[r2SCAN] C2CuTh2 (I4/mmm, #139): rigidity modulus = 66 GPa, Young's modulus of elasticity = 168 GPa
[r2SCAN+rVV10] In3Se3Te (R-3, #148): rigidity modulus = 15 GPa, Young's modulus of elasticity = 40 GPa
[r2SCAN+U] CoNd2O6Pt (P21/c, #14): rigidity modulus = 57 GPa, Young's modulus of elasticity = 154 GPa
[r2SCAN+U] NiCrO4·H2O (C2/c): rigidity modulus = 26 GPa, Young's modulus of elasticity = 65 GPa